First-principles data

1. Ag₃Cs₄Cl₃ (P321), no spin: vdW-DF3-opt2 calculated band gap 0.00 eV
2. ZrTiN2 (R-3m): PBEsol, quasi-harmonic to first order orientationally averaged linear TEC α at T = 300 K (GGA-PBEsol) 7.2 10⁻⁶/K, average linear thermal expansion coefficient from 300 to 1000 K calculated with PBEsol 8.6 10⁻⁶/K, GGA-PBEsol mean Grüneisen coefficient at 300 K 1.90, (∂P/∂T)_V at 300 K from PBEsol 5.79 MPa/K
3. V₂Hg₃O₈ (P2₁/c): HSE06 calculated smallest direct band-gap energy Eg,dir 4.01 eV
4. GaYC₃ (P6/mmm): r2SCAN, from the optical spectrum intraband plasma frequency 3.83 eV